HSE06//r2SCAN+rVV10 gives the removal of one surface atom as SiF3(g) on Si0.5Ge0.5(100)-(2×1), with one H on each dimer atom, after replacing 6.5 H per nm² by F (1.23 nm² cell) (remark: not checked against measurements; a rebuilt layer, which a real surface needn't reach; an upper bound; one random arrangement of the alloy) an energy cost of removal at the easiest site found, with any ligands abstracted from the surface of 2.62 eV.
r2SCAN+rVV10 gives the removal of one surface atom as H2O(g) on fluorinated monoclinic ZrO2(001), with 7.5 bridging F per nm², after adsorbing 5.6 HF per nm² (1.07 nm² cell) (remark: not checked against measurements; a rebuilt layer, which a real surface needn't reach; an upper bound) an energy cost of removal at the easiest site found, with any ligands abstracted from the surface of 1.21 eV.
r2SCAN+rVV10 gives the removal of one surface atom as PtI2(g) on bare Pt(111) following iodine adsorption, 7.5 × 10¹⁴ cm⁻² I added (lateral cell area of 0.80 nm²) (remark: not checked against measurements; a rebuilt layer, which a real surface needn't reach; an upper bound) an energy cost of removal at the easiest site found, with any ligands abstracted from the surface of 3.52 eV.
RPBE//r2SCAN+rVV10 predicts that the removal of one surface atom as AlCl3(g) on initially clean (0001) facet of α-phase Al$_{2}$O$_{3}$ with HCl adsorbed to a surface density of 2.9 × 10¹⁴ molecules/cm² (lateral cell area of 1.37 nm²) (remark: not checked against measurements; an upper bound) has an energy cost of removal at the easiest site found, with any ligands abstracted from the surface of 6.22 eV.
r2SCAN+rVV10 predicts that the removal of one surface atom as AlH3(g) on bare Al(111) following hydrogen adsorption, 21.8 × 10¹⁴ cm⁻² H added (lateral cell area of 0.83 nm²) (remark: not checked against measurements; a rebuilt layer, which a real surface needn't reach; an upper bound) has an energy cost of removal at the easiest site found, with any ligands abstracted from the surface of 2.13 eV.
HSE06//r2SCAN+rVV10 predicts that the removal of one surface atom as SiF4(g) on rearranged form of amorphous Si3N4 with F and NH, after replacing 2.6 N per nm² by 3 F each (lateral cell area of 1.16 nm²) (remark: not checked against measurements; a rebuilt layer, which a real surface needn't reach; an upper bound; one patch of a glass that a learned potential made) has an energy cost of removal at the easiest site found, with any ligands abstracted from the surface of 2.91 eV.
RPBE//r2SCAN+rVV10 gives the removal of one surface atom as GaBr3(g) on initially bare amorphous InGaZnO$_{4}$ surface at an adsorbed HBr coverage of 3.4 nm⁻² (lateral cell area of 1.16 nm²) (remark: not checked against measurements; a rebuilt layer, which a real surface needn't reach; an upper bound; one patch of a glass that a learned potential made) an energy cost of removal at the easiest site found, with any ligands abstracted from the surface of 3.64 eV.
rev-vdW-DF2//r2SCAN+rVV10 predicts that the removal of one surface atom as SiCl2(g) on H-passivated Si(110) slab, one H per top Si atom, with 4.8 HCl per square nanometre adsorbed on it (lateral cell area of 1.25 nm²) (remark: not checked against measurements; a rebuilt layer, which a real surface needn't reach; an upper bound) has an energy cost of removal at the easiest site found, with any ligands abstracted from the surface of 1.64 eV.
RPBE//r2SCAN+rVV10 predicts that the removal of one surface atom as Cu(g) on bare Cu(110) following bromine adsorption, 11.2 × 10¹⁴ cm⁻² Br added (lateral cell area of 0.72 nm²) (remark: not checked against measurements; a rebuilt layer, which a real surface needn't reach; an upper bound) has an energy cost of removal at the easiest site found, with any ligands abstracted from the surface of 3.01 eV.
HSE06//r2SCAN+rVV10 predicts that the removal of one surface atom as CF4(g) on initially bare diamond(100), with symmetric dimers (2×1), after adsorbing 7.9 F per nm² (1.01 nm² cell) (remark: not checked against measurements; an upper bound; r2SCAN+rVV10's magnetism here may be an artefact) has an energy cost of removal at the easiest site found, with any ligands abstracted from the surface of 8.61 eV.
RPBE//r2SCAN+rVV10 gives the removal of one surface atom as Ti(g) on rearranged form of bare C54-TiSi2(001), after adsorbing 5.1 H per nm² (1.57 nm² cell) (remark: not checked against measurements; an upper bound) an energy cost of removal at the easiest site found, with any ligands abstracted from the surface of 6.23 eV.
RPBE//r2SCAN+rVV10 predicts that the removal of one surface atom as ZnF2(g) on fluorine-terminated wurtzite ZnO(0001) with 5.6 F/nm² in bridging sites, after HF adsorption at 7.4 molecules/nm² (lateral cell area of 1.08 nm²) (remark: not checked against measurements; a rebuilt layer, which a real surface needn't reach; an upper bound; the polar slab has an unscreened field) has an energy cost of removal at the easiest site found, with any ligands abstracted from the surface of 1.47 eV.
r2SCAN+rVV10 gives the removal of one surface atom as H2O(g) on hydroxyl-terminated anatase TiO$_{2}$(001) (4.7 μ1-OH nm⁻²) after HF adsorption at 1.6 nm⁻² (lateral cell area of 1.28 nm²) (remark: not checked against measurements; a rebuilt layer, which a real surface needn't reach; an upper bound) an energy cost of removal at the easiest site found, with any ligands abstracted from the surface of 1.11 eV.
rev-vdW-DF2//r2SCAN+rVV10 gives the removal of one surface atom as AlI3(g) on I-covered RuAl(110) at a coverage of 4.0 I atoms/nm², starting from the clean surface (lateral cell area of 1.00 nm²) (remark: not checked against measurements; an upper bound; r2SCAN+rVV10's magnetism here may be an artefact) an energy cost of removal at the easiest site found, with any ligands abstracted from the surface of 7.07 eV.
r2SCAN+rVV10 gives the removal of one surface atom as Ti(g) on initially pristine TiN (100), with 1.4 N per nm² replaced by O (lateral cell area of 0.71 nm²) (remark: not checked against measurements; an upper bound) an energy cost of removal at the easiest site found, with any ligands abstracted from the surface of 7.92 eV.
rev-vdW-DF2//r2SCAN+rVV10 predicts that the removal of one surface atom as Ge(g) on clean Ge(100) surface in the p(2×2) buckled-dimer reconstruction (lateral cell area of 1.28 nm²) (remark: not checked against measurements; an upper bound) has an energy cost of removal at the easiest site found, with any ligands abstracted from the surface of 4.58 eV.
HSE06//r2SCAN+rVV10 predicts that the removal of one surface atom as InF3(g) on fluorinated bixbyite In$_{2}$O$_{3}$(111) at 3.4 bridging F per square nanometre, following replacement of 1.7 O per square nanometre by 2 F apiece (lateral cell area of 1.78 nm²) (remark: not checked against measurements; an upper bound) has an energy cost of removal at the easiest site found, with any ligands abstracted from the surface of 4.43 eV.
RPBE//r2SCAN+rVV10 gives the removal of one surface atom as H2O(g) on initially bare amorphous HfO$_{2}$ surface at an adsorbed HCl coverage of 2.5 nm⁻² (lateral cell area of 1.20 nm²) (remark: not checked against measurements; a rebuilt layer, which a real surface needn't reach; an upper bound; one patch of a glass that a learned potential made) an energy cost of removal at the easiest site found, with any ligands abstracted from the surface of 0.67 eV.
RPBE//r2SCAN+rVV10 predicts that the removal of one surface atom as CF4(g) on fully Si–OH terminated 4H-SiC(0001) (one OH per top Si) after F replaces 6.1 × 10¹⁴ OH per cm² (lateral cell area of 0.98 nm²) (remark: not checked against measurements; an upper bound; on the hexagonally stacked one of this polytype's two terraces; the starting surface has a lower form) has an energy cost of removal at the easiest site found, with any ligands abstracted from the surface of 14.29 eV.
RPBE//r2SCAN+rVV10 predicts that the removal of one surface atom as AlCl3(g) on initially bare AlN(10-10), after adsorbing 3.2 HCl per nm² (0.93 nm² cell) (remark: not checked against measurements; an upper bound) has an energy cost of removal at the easiest site found, with any ligands abstracted from the surface of 5.75 eV.
r2SCAN+rVV10 predicts that the removal of one surface atom as Mo(g) on bare Mo(110) following chlorine adsorption, 7.2 × 10¹⁴ cm⁻² Cl added (lateral cell area of 0.84 nm²) (remark: not checked against measurements; an upper bound) has an energy cost of removal at the easiest site found, with any ligands abstracted from the surface of 6.86 eV.
RPBE//r2SCAN+rVV10 gives the removal of one surface atom as MgBr2(g) on HBr/MgO(100) (2.8 molecules nm⁻² adsorbed on the clean surface) (lateral cell area of 1.41 nm²) (remark: not checked against measurements; a rebuilt layer, which a real surface needn't reach; an upper bound) an energy cost of removal at the easiest site found, with any ligands abstracted from the surface of 1.81 eV.
r2SCAN+rVV10 gives the removal of one surface atom as H2O(g) on rearranged OH-bearing amorphous SiO$_{2}$ surface at an adsorbed HF coverage of 4.1 nm⁻² (lateral cell area of 1.45 nm²) (remark: not checked against measurements; a rebuilt layer, which a real surface needn't reach; an upper bound; one patch of a glass that a learned potential made) an energy cost of removal at the easiest site found, with any ligands abstracted from the surface of 0.70 eV.
RPBE//r2SCAN+rVV10 gives the removal of one surface atom as YF3(g) on HF-adsorbed bixbyite Y$_{2}$O$_{3}$(111) (3.1 HF/nm², initially bare) (lateral cell area of 1.94 nm²) (remark: not checked against measurements; an upper bound) an energy cost of removal at the easiest site found, with any ligands abstracted from the surface of 4.40 eV.
HSE06//r2SCAN+rVV10 gives the removal of one surface atom as Ga(g) on pristine GaAs(110) surface (lateral cell area of 1.35 nm²) (remark: not checked against measurements; an upper bound) an energy cost of removal at the easiest site found, with any ligands abstracted from the surface of 4.70 eV.
RPBE//r2SCAN+rVV10 predicts that the removal of one surface atom as Ru(g) on bare Ru(0001) following bromine adsorption, 5.3 × 10¹⁴ cm⁻² Br added (lateral cell area of 0.76 nm²) (remark: not checked against measurements; an upper bound) has an energy cost of removal at the easiest site found, with any ligands abstracted from the surface of 7.17 eV.
rev-vdW-DF2//r2SCAN+rVV10 predicts that the removal of one surface atom as PCl3(g) on Cl-covered InP(110) at a coverage of 8.2 Cl atoms/nm², starting from the clean surface (lateral cell area of 1.47 nm²) (remark: not checked against measurements; a rebuilt layer, which a real surface needn't reach; an upper bound) has an energy cost of removal at the easiest site found, with any ligands abstracted from the surface of 1.72 eV.
RPBE//r2SCAN+rVV10 gives the removal of one surface atom as AlH3(g) on H-covered NiAl(110) at a coverage of 26.0 H atoms/nm², starting from the clean surface (lateral cell area of 0.92 nm²) (remark: not checked against measurements; a rebuilt layer, which a real surface needn't reach; an upper bound) an energy cost of removal at the easiest site found, with any ligands abstracted from the surface of 0.66 eV.
r2SCAN+rVV10 gives the removal of one surface atom as Ag(g) on bare Ag(111) following chlorine adsorption, 20.8 × 10¹⁴ cm⁻² Cl added (lateral cell area of 0.86 nm²) (remark: not checked against measurements; a rebuilt layer, which a real surface needn't reach; an upper bound) an energy cost of removal at the easiest site found, with any ligands abstracted from the surface of 3.57 eV.